HSE run on BeO in P42/mnm, -3% uniaxial strain along [100] finished: c lattice constant = 2.692 angstrom, mass density = 2.975 g/cm3, mean nearest-neighbour distance = 1.610 angstrom, shortest bond length from O to its first coordination sphere = 1.610 angstrom, distance from oxygen to the furthest atom in its first coordination sphere = 1.666 angstrom, average strain perpendicular to the loading direction = 0.748 % [measured: unstrained BeO (rutile, P42/mnm): density = 2.69 g/cm³ (high-temperature form, above about 2050 C); unstrained BeO (β, P42/mnm): a = 4.75, c = 2.74 Å (high-temperature phase, prepared at 2100 C, X-ray diffraction)]
r²SCAN run on La-Ni-Cu compound La2NiCu in Amm2, orthorhombic finished: mass density = 6.900 g/cm3, mean nearest-neighbour distance = 2.793 angstrom, cell length a = 4.492 angstrom, unit cell dimension b = 3.867 angstrom, c lattice constant = 11.08 angstrom, shortest distance between nickel and a neighbouring atom = 2.660 angstrom